Computed values

| crystal | case | theory | remark | thermochemical onset at 0 K [eV] |
|---|---|---|---|---|
| gas-phase dissociative ionization e⁻ + ScCp3 → ScCp2 + Cp⁺ + 2 e⁻ | - | ωB97M-V//ωB97X-D3(BJ) | not checked against measurements | 11.31 |
| gas-phase dissociative ionization e⁻ + triaz → (CH3)2CHNNN⁺ + iPr + 2 e⁻ | parent molecule: the neutral radical of the 1,3-diisopropyltriazenido ligand | B2GP-PLYP-D3(BJ)//ωB97X-D3(BJ) | not checked against measurements | 9.83 |
| OH⁻ formation from Ga(OH)3 by gas-phase DEA with loss of neutral Ga(OH)2 | - | r2SCAN-D4//ωB97X-D3(BJ) | not checked against measurements | 2.52 |
| gas-phase dissociative electron attachment e⁻ + ZrEtCl2 → ZrEtCl + Cl⁻ | - | PBE0-D3(BJ)//ωB97X-D3(BJ) | not checked against measurements; a ground state's spin is unsure | 1.79 |
| gas-phase dissociative electron attachment e⁻ + SnMe(NMe2)3 → SnMe(NMe2)2 + NMe2⁻ | - | B2GP-PLYP-D3(BJ)//ωB97X-D3(BJ) | not checked against measurements | 2.08 |
| Cl atom elimination upon electron attachment to isolated NiCl2(OH2) yielding NiCl(OH2)⁻ as fragments held weakly together | - | B2GP-PLYP-D3(BJ)//ωB97X-D3(BJ) | not checked against measurements; a ground state's spin is unsure | 3.00 |
| gas-phase ion-pair formation e⁻ + B(OMe)2 → B(OMe)⁺ + OCH3⁻ + e⁻ | - | ωB97M-V//ωB97X-D3(BJ) | not checked against measurements | 11.04 |
| gas-phase dissociative ionization e⁻ + AlF3(NHMe2) → AlF2(NHMe2)⁺ + F + 2 e⁻ | - | r2SCAN-D4//ωB97X-D3(BJ) | not checked against measurements | 13.16 |
| gas-phase dissociative ionization e⁻ + Ga(EtCp)Me2 → Ga(EtCp)Me⁺ + CH3 + 2 e⁻ | - | PBE0-D3(BJ)//ωB97X-D3(BJ) | not checked against measurements | 8.25 |
| gas-phase ion-pair formation e⁻ + Mo(CO)4(CNMe) → Mo(CO)3(CNMe)⁻ + CO⁺ + e⁻ | CNMe: methyl isocyanide | ωB97M-V//ωB97X-D3(BJ) | not checked against measurements | 14.66 |
| electron-attachment-induced SiH3 loss from gas-phase B(SiH3)Cl2 giving BCl2⁻ | - | ωB97M-V//ωB97X-D3(BJ) | not checked against measurements | 2.32 |
| RuF(CO)4 + F⁻ channel of DEA to gaseous RuF2(CO)4 | - | ωB97M-V//ωB97X-D3(BJ) | not checked against measurements | 0.65 |
| AsO⁺ formation from gas-phase As(O)H (e⁻ + As(O)H → AsO⁺ + H + 2e⁻) | - | PBE0-D3(BJ)//ωB97X-D3(BJ) | not checked against measurements | 10.90 |
| the gas-phase dissociative electron attachment e⁻ + AlCl2(NH2) → AlCl(NH2)⁻ + Cl | - | PBE0-D3(BJ)//ωB97X-D3(BJ) | not checked against measurements | 3.37 |
| gas-phase dissociative ionization e⁻ + Ta(NtBu)(NEtMe) → Ta(NEtMe)⁺ (rearranged) + NtBu + 2 e⁻ | - | PBE0-D3(BJ)//ωB97X-D3(BJ) | not checked against measurements; a ground state's spin is unsure | 12.05 |
| dissociative electron ionisation of an isolated In(NCO)2 molecule into In(NCO)⁺, neutral NCO and 2 outgoing electrons | - | PBE0-D3(BJ)//ωB97X-D3(BJ) | not checked against measurements | 11.07 |
| gas-phase dissociative ionization e⁻ + ZnCl2(thf) → ZnCl2⁺ + THF + 2 e⁻ | thf: tetrahydrofuran | ωB97M-V//ωB97X-D3(BJ) | not checked against measurements | 12.53 |
| gas-phase dipolar dissociation e⁻ + Pt(CO)2 → Pt(CO)⁻ + CO⁺ + e⁻ | - | ωB97M-V//ωB97X-D3(BJ) | not checked against measurements; unsure, as CCSD(T) disagrees | 15.21 |
| gas-phase dissociative electron attachment e⁻ + MoOCl(OiPr) → MoCl(OiPr) + O⁻ | - | B2GP-PLYP-D3(BJ)//ωB97X-D3(BJ) | not checked against measurements | 5.59 |
| the gas-phase dissociative ionization e⁻ + AlH2(vinyl) → AlH2⁺ + C2H3 + 2 e⁻ | - | PBE0-D3(BJ)//ωB97X-D3(BJ) | not checked against measurements | 10.93 |
| gas-phase dissociative ionization e⁻ + ZrCl3(NHMe) → ZrCl2(NHMe)⁺ + Cl + 2 e⁻ | - | ωB97M-V//ωB97X-D3(BJ) | not checked against measurements | 11.93 |
| Si(NCO) + H⁻ channel of DEA to gaseous SiH(NCO) | - | PBE0-D3(BJ)//ωB97X-D3(BJ) | not checked against measurements | 2.35 |
| the gas-phase dissociative ionization e⁻ + RuCl2(NH2) → RuCl(NH2)⁺ + Cl + 2 e⁻ | - | B2GP-PLYP-D3(BJ)//ωB97X-D3(BJ) | not checked against measurements | 11.72 |
| the gas-phase dissociative ionization e⁻ + TiCp2Cl2 → TiCpCl2⁺ + Cp + 2 e⁻ | - | B2GP-PLYP-D3(BJ)//ωB97X-D3(BJ) | not checked against measurements | 10.35 |